Computed values

cobalt substituting for copper at the coincidence interface between Al-terminated θ-CuAl2(001) and O-terminated α-quartz SiO2(0001) (one solute atom per 1.08 nm², with SiO2 strained 3.5% and -0.4% to fit a 3:5 surface-cell match at 15° rotation) was studied in DFT-PBEsol (remark: not checked against measurements; an idealized interface, with no sites tried inside the SiO2; the partner has distorted), where its ΔE_seg for the lowest-energy segregation site, bulk CuAl2 substitutional reference (negative = attractive) equals -0.41 eV.

the reaction Al(Me-amd)I2* → AlI2* + Me-amd* on Al/Cu-terminated θ-CuAl2(101) (Me-amd: N,N'-dimethylacetamidinate) was studied in harmonic transition-state theory on RPBE//rev-vdW-DF2, where its log10(kf/s⁻¹) at 200 °C equals 9.2, its log10(kf/s⁻¹) at 300 °C equals 9.8, its log10(kf/s⁻¹) at 400 °C equals 10.3 and its log10 of the reactive sticking probability at 300 °C equals -9.8.

Within TASK on r2SCAN geometries, Nb-doped rutile GeO2 (P42/mnm) with 6.25% of the Ge sites substituted (2.2×10²¹ cm⁻³) (periodic neutral impurities, r2SCAN lattice of the undoped host, spin-orbit coupling neglected) (remark: not checked against measurements; one dopant per cell can't show mixed charge states) is found to have a free carriers per dopant in the host bands of 0.00.

a regular As-As bond near the Al2O3/As-terminated GaAs(001) interface (1.5 Å into the GaAs from interface 2, the lower As-terminated (001) face of GaAs against Al2O3, total charge 0, reaction: among the atoms of As-As + H2, a step that breaks As-As, As-H, As-H, O-Al and Al-H and forms As-H, As-H and As-H) was studied in HISS (remark: one path at one site in one model; a more direct path may be much lower; an end point may not be fully relaxed; more than one step, with one saddle converged; r2SCAN's zero-point terms may not suit the hybrids; not checked against measurements), where its transition-state energy relative to the isolated neutral site and gas-phase H2 equals 1.13 eV.

Within optB88-vdW//rev-vdW-DF2, the reaction CHNH2* → CNH2* + H* on Mo/Si-terminated tetragonal MoSi2(110) (remark: the same calculation in rev-vdW-DF2 missed its lab check) is found to have an energy barrier for the surface reaction from the adsorbed initial state of 0.51 eV.

An O atom (of a hydroxyl; neighbours Ga at 1.89 Å (which has 4 O), Ga at 1.92 Å (4 O); H at 0.972 Å; 0.97 Å from the defect) at interstitial H (charge +1; as a hydroxyl; nearest metals Ga at 2.4 Å, Ga at 2.5 Å, Ga at 2.9 Å, Ga at 3.1 Å and Zn at 3.3 Å) in a-GaZnO (Ga:Zn = 5:1) (spectrum broadened by 1 eV, photon energies calibrated using the experimental ZnO peak) was studied in r2SCAN with a full core hole (remark: such values missed their lab check; a learned potential made the glass), where its O K-edge absorption onset at a cross section of 0.25 Mb equals 534.61 eV, its E_centroid (O K-edge XAS, 528–548 eV) equals 539.66 eV, its position of the 1st of 3 absorption peaks at the O K edge equals 536.5 eV, its O K-edge photoabsorption peak location (no. 2 of 3) equals 538.9 eV and its energy of the 3rd of 3 absorption maxima at the oxygen K edge equals 545.9 eV.

Within r2SCAN+rVV10, the band of the bend of OH bonded to two Hf (mixed with the Hf-O stretch of OH bonded to two Hf; the 6th highest in wavenumber of 6 such; one mode per cell) at the reacting site before the step O-H* + O-HfCl3* → (O)2HfCl2* + HCl (earlier: HfCl4 binds at O-H and loses Cl as HCl) on OH-terminated amorphous HfO2 (6.7 OH nm⁻²) (supercell cross-section 1.2 nm²) (remark: such values missed their lab check in r2SCAN+rVV10; one small patch, and a learned potential made the glass) is found to have a harm. freq. of 492 cm^-1.

Within ωB97M-V//r2SCAN+rVV10, the etch step (*N)2(*NH)SiF + HF(g) + NH3(g) → (*N)(*NH)SiF2 + *NH + NH3(g) (HF breaking the Si-N back bond (to *N), with NH3 as the proton's relay) on β-Si3N4(0001) with surface densities of 6.0 NH2/nm² and 6.0 NH/nm² (1.50 nm^2 surface supercell) (remark: not checked against measurements; a better way to the gas may need less) is found to have an energy to desorb the gaseous product of 0.23 eV.

Within HSE06 ΔSCF on r2SCAN geometries, a Ga atom (neighbours O at 1.80, 1.83 and 1.89 Å; H at 1.65 Å; nearest metal Zn at 3.11 Å; 1.65 Å from the defect) at an O vacancy holding one H (charge -1; as H on metal; the missing O was bonded to 2 Ga and 2 Zn; nearest metals Ga at 1.7 Å, Zn at 2.1 Å, Ga at 2.3 Å, Zn at 2.4 Å and Zn at 2.8 Å) in a-GaZnO (Ga:Zn = 1:1) (remark: not checked against measurements; a learned potential made the glass; it may ionize in a larger cell; metals trap two of the electrons; without the cell's charged background, about 0.2 eV higher per unit of positive charge) is found to have a ΔBE(Ga 2p) relative to the Ga mean in the defect-free film of -0.21 eV.

the N-terminated rock-salt TaN(111) / C11b MoSi2(110) junction (layers listed bottom to top, 7:3 commensurate supercell, up to 2.6% strain, close-packed directions misaligned by 19° between successive crystals) was studied in DFT (r2SCAN) (remark: an idealized interface; a layer is distorted or partly rebuilt), where its interlayer spacing (between the lower TaN and the upper MoSi2) equals 2.92 Å, its minimum distance between N in the bottom TaN layer and Si in the top MoSi2 layer equals 3.18 Å, its minimum distance between N in the bottom TaN layer and Mo in the top MoSi2 layer equals 3.53 Å and its minimum distance between Ta in the bottom TaN layer and Si in the top MoSi2 layer equals 2.58 Å.

Within r2SCAN+rVV10//rev-vdW-DF2, Al(CH3)3 on the CH3-modified Al3Ti(110) slab (aluminum termination, initial CH3 surface density 8.6 per nm²) (cell cross-section 1.4 nm^2) (remark: the same calculation in rev-vdW-DF2 missed its lab check on clean surfaces; the surface itself rearranges; the layer rearranges into a lower form than its reference; an adsorbed state may be short-lived; it may split as it lands; the layer has a lower arrangement that the search missed; the layer is metastable) is found to have an adsorption energy, with more negative values meaning stronger binding of -0.51 eV.

Within rev-vdW-DF2, the band of the Si-H stretch of SiH bonded to three Si (4 modes per cell) beside the reacting site before the step SiCl4(g) → SiCl3* + Cl* (at two bonded surface atoms (bare Si and bare Si)) on otherwise H-covered Si(110) (1.3 nm² cell) is found to have an average length of the bonds undergoing the stretching vibration of 1.508 Å.

Within hybrid DFT (HSE06), Re_In in zinc blende indium phosphide (most favourable atomic arrangement for each defect charge) is found to have a trace of the relaxation volume tensor for q = +1, EF at the VBM of -11.6 Å^3, a V_rel (q = +1, EF = CBM) of 2.6 Å^3, a linear strain dependence of the formation energy under in-plane biaxial tension on (001), defect charge +1, Fermi level pinned at the valence band edge of 47 meV/% and a strain derivative of the defect formation energy under uniaxial tension along [110], charge state +1, Fermi level at the VBM of 23 meV/%.

Within r2SCAN on r2SCAN+rVV10 geometries, a C atom (in C3NiO3; bonded to O and Ni) of the adsorbed product of the step Ni(CO)4 → Ni(CO)3* + CO* on clean (111) surface of rhodium (θ = 1.01 nm⁻²) (remark: the product may have lower forms) is found to have a Bader charge on C in the ground state of 1.04 e, a q_Bader(C) with the core hole (hole charge included) of 0.42 e and a Bader electron gain ΔN of the adsorbate in response to core ionization (overestimates the transferred charge) of 0.95.

The reaction Zn-O + NH3 → Zn-NH2 + H-O of one molecule with one Zn-O bond in glassy ZnSnO3 (one 2.01 Å bond, chosen for its low-lying saddle point, between the attacked Zn (bonded to 4 O) and the leaving O (bonded to 2 Sn and 1 Zn, at 98° and 132° to the bond)) was studied in PBE0-D3(BJ) on r2SCAN+rVV10 geometries (remark: barely checked against measurements; a learned potential made the glass; other bonds change too; probably about 0.2 eV too low, to judge by coupled cluster on molecules; the search is unsure in glasses with a metal; a higher saddle may lie on the way), where its barrier height from the molecule's lowest-energy configuration adjacent to the bond equals 0.60 eV.

Within DD-PBE0 on HSE06 geometries, Be on C's site next to Be on C's site in C in Fd-3m (charge +1, spin 1/2, about Cs symmetry, nucleus: Be with 3 C at 1.80 to 1.86 Å and 1 Be at 1.84 Å, part of the defect, 1.8 Å from the atom with the most spin) is found to have an A_iso(⁹Be) of 6.54 MHz, an axial component b of the beryllium-9 hyperfine tensor (A∥ = A_iso + 2b) of -1.90 MHz, a ⁹Be quadrupole coupling constant of 0.31 MHz and a ∫(ρ↑ − ρ↓) dV over the atom's Voronoi cell of 0.073 electrons.